Au2InSn (P4/mmm), on the lattice of Au2AgSn
functional: r²SCAN
remark: doubtful
mean Fermi velocity: 9.304 10⁵ m/s